| compound | case | theory | hydrogen–sulfur bond distance in the defect center [Å] | net spin magnetic moment [Bohr magnetons] |
|---|---|---|---|---|
| 2H-moly disulfide | interstitial H atom, 2H phase, experimental lattice constants, charge state +1, C_3v symmetry | r2SCAN | 1.363 | 0 |